Simulation summary

formula & space group & functional & Hill-averaged shear modulus GH [GPa] & Young's modulus E in the Hill approximation [GPa] & C11 [GPa] & C12 [GPa] & C13 [GPa] & C33 [GPa] \\
\hline
RuCoNiAl3 & P3m1 & MACE-MPA-0 (machine-learned potential) & 85.54 & 221.9 & 316.8 & 127.0 & 101.7 & 345.9 \\